DFT results

According to DFT (LDA), cation-anion co-doped Hf0.5Zr0.5O2 (Ga on 3.12% of metal sites, F on 1.56% of anion sites) in the antipolar orthorhombic Pbca phase (fully relaxed Zr16Hf15GaO63F supercell, one special quasi-random structure) (remark: not checked against measurements) has a shortest axis of the pseudocubic unit cell of 4.964 Å, an intermediate axis length of the pseudocubic unit cell of 5.012 Å and a longest pseudocubic axis of 5.190 Å.
At the r2SCAN on HSE06 geometries level, C on O's site next to Ge on Si's site in α-quartz SiO2 [P3221] (charge -1, spin 1/2, about C1 symmetry, nucleus: O with 1 Si at 1.60 Å and 1 Ge at 1.78 Å, 2.93 Å from the atom with the most spin) shows a quadrupolar coupling constant χ of oxygen-17 of -5.10 MHz and a net spin within the atom's Voronoi cell of 0.012 electrons.
At the DFT-HSE06 level, the arsenic self-interstitial in GaAs (gallium arsenide) (ground-state configuration in each charge state) shows a trace of the relaxation volume tensor for q = +1, EF at the VBM of 30.3 Å3, a relaxation volume at charge +1, Fermi level at the bottom of the conduction band of 49.0 Å3, a lower bound over defect orientations of the formation energy change per unit tensile biaxial strain in the (001) plane, charge +1, Fermi level at VBM of -226 meV/%, a largest (most positive) strain derivative of the formation energy among defect orientations, (001) biaxial tension, charge state +1, Fermi level at the valence band maximum of -18 meV/%, a dE_f/dε for uniaxial stress ∥ [110] (ε > 0 in tension, q = +1, EF = E_VBM, min. over orientations) of -119 meV/% and a maximum strain derivative of the defect formation energy over orientations, uniaxial tension along [110], charge state +1, Fermi level at the VBM of -3 meV/%.
According to rev-vdW-DF2, the reaction Ru(Me-amd)(CO)* → Ru(Me-amd)* + CO* on Ru(10-11) (Me-amd: N,N'-dimethylacetamidinate) (remark: this method puts whole depositions too far uphill; close to its periodic image, so may depend on the cell's size) has an energy change of the surface reaction, each species adsorbed on its own of 0.04 eV.